First-principles data

## VSBr3 in P2/c, No. 13
r2SCAN+U+rVV10 results
net magnetic moment μ: 0.00 μB per atom

## Mn5RhPd2 in I4/mmm, No. 139
r2SCAN results
highest magnetic moment on any atom: 4.01 μB
spontaneous magnetization: 1.35 T
absolute spin polarisation at the Fermi level: 2 %
energy of the lowest non-ferromagnetic order relative to the ferromagnetic state: -67 meV per magnetic atom

## GdPdP in Pnma
r2SCAN results
ρ: 8.88 g cm⁻³
energy relative to the most stable decomposition products: 30 meV/atom
cohesive energy of the solid: 5.16 eV/atom
density of states at the Fermi level: 0.04 per eV per atom

## LaCo4Cu in P-6m2, No. 187
PBE results
ρ: 8.24 g cm⁻³
energy relative to the most stable decomposition products: 65 meV/atom
cohesive energy of the solid: 4.66 eV/atom
density of states at the Fermi level: 1.06 per eV per atom

## V(OH)3 in Cc, No. 9
r2SCAN+U+rVV10 results
formation energy per atom: -1.61 eV/atom

## BaNi2F6 in Fm-3m, No. 225, double counting: following, kelvin: 600
PBEsol+DMFT at 600 K results
smaller of the magnetic-ion shares of the valence and conduction band edge states in DMFT, taken as 0 when no gap exists or a wide band sets it: 86 %

## B20 chromium monogermanide, ISPIN = 1
r2SCAN results
shear modulus μ: 109 GPa
Young's modulus E: 273 GPa

## Ba2Fe2O5 in R-3m
r2SCAN+U results
theoretical Eg^dir: 3.30 eV